DFT results

Boltzmann equation in PET-MAD, on a structure that the potential relaxed and DFT didn't gives Ca2WRe2O12 [C2/c] (temperature: 300) a mean lattice thermal conductivity at 300 K by the Boltzmann equation in a learned potential of 1.38 W/(m K), a lattice thermal conductivity in its best direction at 300 K by the Boltzmann equation in a learned potential of 1.54 W/(m K), a lattice thermal conductivity in its worst direction at 300 K by the Boltzmann equation in a learned potential of 1.23 W/(m K), a ratio of the best direction's lattice thermal conductivity to the worst's at 300 K by the Boltzmann equation in a learned potential of 1.25, a mean lattice thermal conductivity with one isotope of each element at 300 K by the Boltzmann equation in a learned potential of 1.39 W/(m K) and a mean width of the phonons, as a share of their frequency, at 300 K by the Boltzmann equation in a learned potential of 3.62 %.
HSE06 gives Li2Zn3Ge3O4N4 [P-4] a calculated least direct gap of 3.68 eV, a density of 5.15 g/cm³ and an energy above competing phases of 23 meV/atom.
r²SCAN predicts that Y2Fe15Ga2 [R-3m] has a largest atomic moment of 2.83 μB, a magnetisation of 1.64 T, a size of the spin polarisation at Fermi level of 46 % and a lead of parallel spins over the best other order of 146 meV per magnetic atom.
r²SCAN gives Cs2PaUO6 [Fm-3m] (remark: the magnetic order is undecided) a net magnetic moment of 0.10 μB/atom.
r²SCAN predicts that the (001) surface plane of TlYTe4 [I4/mcm] has an ionization energy of 3.41 eV.
r²SCAN predicts that the (001) surface plane of Ti2NbSe [P4/nmm] has a surface energy of 0.07 J/m2.
r²SCAN+rVV10 gives KAuS [Pnma] a density of 5.06 g/cm³, an energy above competing phases of 25 meV/atom and a cohesive energy of 3.42 eV/atom.
r²SCAN predicts that the (01-14) surface plane of CaBiTe4 [P-3m1] has a surface energy of 0.33 J/m2.
r²SCAN+rVV10 gives Cs2Ag2Cu2TaVTe8 [P2] a density of 5.32 g/cm³, an energy above competing phases of 63 meV/atom and a cohesive energy of 3.58 eV/atom.
r²SCAN+U gives CsNiO2 [Pbca] a shear modulus of 27 GPa and a Young's modulus of 72 GPa.
r²SCAN+rVV10 gives the (210) surface plane of NF3 [Fd-3] (remark: perhaps lowered by a distortion) a surface energy of 0.03 J/m2.
r²SCAN+rVV10 predicts that Sm6Ni15Sb10 [P63/m] has a density of 8.88 g/cm³, an energy above competing phases of 9 meV/atom and a states at Fermi level of 0.63 per eV per atom.
r²SCAN, with independent particles gives LaTbSbS [R3m] a film's extinction coefficient k at 193 nm of 1.79 and a film's refractive index n at 193 nm of 1.97.
r²SCAN, from the Fermi surface gives Nb2O3F3 [R-3m] a mean plasma frequency of 3.43 eV.
r²SCAN+rVV10 predicts that TaAu2 [Cmcm] has a spin polarisation of the current, negative for the minority spin of 0.00 %, a root-mean-square Fermi velocity of 5.14 10⁵ m/s, a lowest plasma frequency of any direction of 2.39 eV, a resistivity times mean free path of 17.3 10⁻¹⁶ Ω m², a resistivity times mean free path, along the best axis of 8.0 10⁻¹⁶ Ω m² and a resistivity times mean free path, along the worst axis of 42.4 10⁻¹⁶ Ω m².
r²SCAN predicts that YZrPd6 [P4/mmm] has a formation energy of -0.88 eV/atom.